First-principles data

[DFT (r2SCAN)] Ba₂PbSi₂O₇ in I4/mmm, #139, pressurized to 10 GPa: CBM effective mass = 1.18 mₑ
[HISS] C₃H₆S in P2₁/c, #14 (remark: doubtful): CBM effective mass = 4.14 mₑ
[TASK] AgCd₂AlS₄ in I4̄2m, #121: CBM effective mass = 0.26 mₑ
[DFT (PBEsol)] Mg3Pb4S3Se4 in R3m (remark: doubtful: the gap is so narrow that the bands may be inverted): CBM effective mass = 0.28 mₑ
[TASK] Al8P4As3Sb in P3m1: CBM effective mass = 0.39 mₑ
[DFT (PBEsol)] strontium selenide in Pm3̄m, #221, using the BaSe cell parameters: CBM effective mass = 0.40 mₑ
[HSEsol] C₂₈H₂₄N₂O₄S₄ in P1̄, #2, pressurized to 0.5 GPa (remark: doubtful): CBM effective mass = 1.89 mₑ
[DFT (r2SCAN)] Sr₂In₂Se₅ in Ima2, #46: CBM effective mass = 0.28 mₑ
[WC] CsKCa₂Bi₂ in P4mm, #99: CBM effective mass = 0.16 mₑ
[DFT (PBEsol)] LaCaPS in R3̄m, #166: CBM effective mass = 1.69 mₑ
[WC] wolframite indium tantalate in P2/c, #13: CBM effective mass = 1.01 mₑ
[DFT (LDA)] TiSiC₂ in P6₃mc, #186, -1.5% [112̄0] uniaxial strain: CBM effective mass = 0.64 mₑ
[HSE12] LiNbIrTl in F4̄3m, #216, using the LiNbIrAl cell parameters: CBM effective mass = 0.39 mₑ
[WC] HgIn₂PbI₃Cl in P1, #1, P1 site ordering, fraction of unlike pairs = 40% (remark: doubtful): CBM effective mass = 0.38 mₑ
[DFT (r2SCAN)] NaFeAlH₆ in P312, #149, +1.5% (0001) biaxial strain: CBM effective mass = 1.09 mₑ
[DFT (PBEsol)] LiBi₄Ta₃O₁₄ in C2/c, #15 (remark: doubtful): CBM effective mass = 1.28 mₑ